DFT results

DFT (r2SCAN) gives an isolated [10-10] wire in vacuum, 0.82 nm in diameter, of tantalum heminitride (Ta2N) in P-3m1 (wire stoichiometry Ta14N7, 21 atoms in the 1D unit cell) a share of the bulk's bonds lost in the ideal cut (bonds of up to 2.61 Å) of 24 % and a share of undercoordinated atoms in the ideal cut of 57 %.
DFT (r2SCAN) predicts that a free-standing 0.61 nm diameter [001] nanowire of PdSi in Pnma (12 atoms per repeat, as Pd6Si6) has a share of the bulk's bonds lost in the ideal cut (bonds of up to 2.93 Å) of 41 % and a share of undercoordinated atoms in the ideal cut of 92 %.
DFT (r2SCAN) predicts that an isolated [100] wire in vacuum, 0.76 nm in diameter, of ScAl in Pm-3m (wire stoichiometry Al4Sc4, 8 atoms in the 1D unit cell) has a share of the bulk's bonds lost in the ideal cut (bonds of up to 3.51 Å) of 38 % and a share of undercoordinated atoms in the ideal cut of 100 %.
DFT (r2SCAN) gives an isolated [100] wire in vacuum, 0.58 nm in diameter, of platinum dialuminide (PtAl2) in Fm-3m (wire stoichiometry Al6Pt3, 9 atoms in the 1D unit cell) a share of the bulk's bonds lost in the ideal cut (bonds of up to 3.07 Å) of 43 % and a share of undercoordinated atoms in the ideal cut of 100 %.
DFT (r2SCAN) gives an isolated [10-10] wire in vacuum, 0.99 nm in diameter, of Cu2Al3 in P-3m1 (wire stoichiometry Al22Cu16, 38 atoms in the 1D unit cell) a share of the bulk's bonds lost in the ideal cut (bonds of up to 3 Å) of 23 % and a share of undercoordinated atoms in the ideal cut of 74 %.
DFT (r2SCAN) gives a free-standing 2.3 nm diameter [110] nanowire of Au in Fm-3m (69 atoms per repeat) a share of the bulk's bonds lost in the ideal cut (bonds of up to 3.5 Å) of 11 % and a share of undercoordinated atoms in the ideal cut of 38 %.